Simulation summary

| crystal | symmetry | system | experiment | theory | remark | calculated electronic band gap [eV] |
|---|---|---|---|---|---|---|
| ordered Cs₃OCl₀.₅Br₀.₅ | #65 | on the lattice of Rb6O2ClBr | - | DFT-PBEsol | - | 0.82 |
| S | I4/mmm | at 2 GPa | S (Fddd) at ambient pressure: band gap 2.5 eV | DFT (LDA) | - | 0.00 |
| CF5NS2 | P-1 | at 3 GPa | - | HSE06+D3 | - | 4.57 |
| HfO2 | P42/nmc | - | HfO2 (phase not stated): band gap 6.0 eV (gate dielectric) | HSE12 | - | 6.85 |
| Ba₃IrO₆ | #12 | +1.2% biaxial strain in the (010) plane | - | vdW-DF-cx | - | 0.00 |
| SrPbGeSe4 | Ama2 | +2.4% shear strain between [100] and [010] | - | DFT (LDA) | - | 1.25 |
| molybdenum diarsenide | #36 | +2% biaxial strain in the (001) plane | unstrained MoAs2 (C2/m): band gap 0 eV (a metal, no gap) | sX-LDA | - | 0.00 |
| CNP₂Sc₃Si | #6 | - | - | DFT-HSE06 | - | 0.00 |
| In₃S₂Te₂ | #12 | - | - | N12 | - | 0.00 |
| La4SbS7 | P-4m2 | - | - | DFT-HSE06 | - | 0.00 |
| Pd₂PuSi₂ | #139 | - | - | DFT-HSE06 | - | 0.00 |
| ordered In₀.₅Al₁.₅NAs | #160 | - | - | DFT-PBEsol | - | 0.00 |
| As₂Bi₃Ca₃PS₃ | #8 | - | - | TM | - | 1.13 |
| NiS₂SeSi | #12 | - | - | rev-vdW-DF2 | - | 0.64 |
| Hf5TaNbC3 | P3m1 | - | - | DFT-PBEsol | - | 0.00 |
| Fe3CoSi4 | R3 | +2.4% biaxial strain in the (0001) plane | - | OFR2 | - | 0.00 |
| La₂O₆PtZn | #12 | - | - | DFT-r2SCAN | - | 2.05 |
| HgPb₃Te₄ | #123 | - | - | r2SCAN+rVV10 | - | 0.00 |
| Br₄KSb | #12 | - | - | DFT-r2SCAN | - | 1.85 |
| ZrZn2Sb | I-4m2 | - | - | HSEsol | - | 0.00 |
| ordered ZrI₂Br₀.₅Cl₀.₅ | #6 | - | - | r2SCAN+D3(BJ) | - | 0.29 |
| C₁₀H₁₀Cl₂CdN₆O₂ | #2 | - | - | HSE06+D3 | - | 3.91 |
| C₁₄H₈Se₂ | #14 | - | - | DFT-r2SCAN | - | 2.54 |
| Ca2Pb2SbPAs2 | P1 | - | - | DFT-HSE06 | - | 0.72 |
| CoIr₃ | #12 | spins parallel | - | PBEsol+SOC | - | 0.00 |
| GeSi₇Sn₆ | #44 | at 2 GPa | - | DFT-HSE06 | - | 0.28 |
| AuInSe₃Zn | #9 | P1 order with 71% unlike pairs | - | DFT-HSE06 | - | 0.46 |
| Pb₄SeTe₄Zn | #160 | - | - | HSEsol | - | 0.51 |
| LiAgAlInS4 | I-4 | - | - | MGGAC | - | 2.78 |
| CsI₃In | #148 | +1.5% biaxial strain in the (0001) plane | - | DFT-HSE06 | - | 0.00 |
| Ag₃CuMo₂Te₈ | #22 | -1% biaxial strain in the (010) plane | - | r2SCAN+rVV10 | doubtful: the gap is so narrow that the bands may be crossed or inverted | 0.05 |
| Mo₃Si₂V₃ | #155 | +3.6% shear strain between [1-100] and [0001] | - | DFT-PBEsol | - | 0.00 |